Computed values

At the r²SCAN+rVV10 level, K6PuBr8 [R-3] shows a ΔE_hull of 43 meV per atom, a crystal binding energy relative to isolated atoms of 3.31 eV/atom, a density ρ of 3.58 g cm⁻³ and a formation energy E_f calculated with spin–orbit coupling (SOC) of -1.877 eV/atom.
According to r²SCAN+U, Ce6IrBr10 [P-1] has a V/N of 36.1 Å³/atom.
At the r²SCAN level, SrAcScO4 [I4mm] shows a n(Sc 3d) per atom summed over filled states of 1.2, an occupied Sc 3d band center relative to the valence band maximum of -2.22 eV, a n(Ac 6d) per atom summed over filled states of 1.1, an occupied Ac 6d band center relative to the valence band maximum of -1.86 eV, a n(Ac 5f) per atom summed over filled states of 0.4 and an occupied Ac 5f band center relative to the valence band maximum of -1.36 eV.
According to r²SCAN, Sr2AgAu4Al3 [P-4m2] has a first-neighbor distance r(Au–Al) of 2.54 Å, a first-neighbor distance r(Ag–Au) of 2.74 Å and a first-neighbor distance r(Sr–Au) of 3.38 Å.
According to r²SCAN, Nb2MoSb [Ama2] has a bare conduction-electron plasma energy Ep of 4.08 eV, an unscreened plasma energy (minimum over polarisation directions) of 3.96 eV, a lowest volume plasmon energy Ep of 20.73 eV, an αs (opaque sample) of 39 %, a luminous transmittance T_lum for a 10 nm thin film of 12 % and a hyperbolic window width of 0.00 eV.
According to r²SCAN, Fe2Co5 [R-3m] has a μ_0M_s of 2.25 T and a spin polarisation P(EF) of -68 %.
According to r²SCAN, La3Ni2PtZn3 [P-62m] has a reflectivity at 450 nm of 55 %, a reflectivity at 550 nm of 54 %, a reflectivity at 633 nm of 55 % and a reflectivity at 650 nm of 57 %.
According to r²SCAN, C5H7N9 [Pc] has a r2SCAN band gap without spin-orbit coupling of 3.63 eV.
At the r²SCAN level, TaPd6In [P4/mmm] shows a K0 of 187 GPa.
At the r²SCAN level, Pt2GaSn [P2_1/m] shows an average Bader volume of Pt of 21.2 Å³, an average Bader volume of Ga of 12.5 Å³ and an average Bader volume of Sn of 17.9 Å³.
At the r²SCAN level, K4SrPu3O12 [Im-3m] shows a μ_0M_s of 0.22 T.
According to r²SCAN+rVV10, BaCdI4 [I41/amd] has an average Bader volume of Ba of 28.9 Å³, an average Bader volume of Cd of 22.7 Å³ and an average Bader volume of I of 54.1 Å³.
According to r²SCAN, MgPdGa [P-6m2] has a 400–700 nm absorption cross section per volume of a sphere in water in the small-particle limit of 18 μm²/μm³ and a 700–1350 nm absorption cross section per volume of a sphere in water in the small-particle limit of 4.6 μm²/μm³.
According to r²SCAN, Li3CdSi [Cmcm] has an average Bader volume of Li of 3.8 Å³, an average Bader volume of Cd of 28.4 Å³ and an average Bader volume of Si of 39.3 Å³.
According to r²SCAN, FeIr8 [I4/mmm] has a stiffness matrix element C11 of 641 GPa, a stiffness matrix element C12 of 154 GPa, a stiffness matrix element C13 of 237 GPa, a stiffness matrix element C33 of 555 GPa, a stiffness matrix element C44 of 242 GPa and a stiffness matrix element C66 of 156 GPa.
At the r²SCAN level, Sr4Au9In13 [P-6m2] shows a n(Au 5d) per atom summed over filled states of 9.6, an occupied Au 5d band center relative to the Fermi level of -4.97 eV, a n(In 5s) per atom summed over filled states of 1.3, an occupied In 5s band center relative to the Fermi level of -5.55 eV, a n(In 5p) per atom summed over filled states of 2.3 and an occupied In 5p band center relative to the Fermi level of -3.22 eV.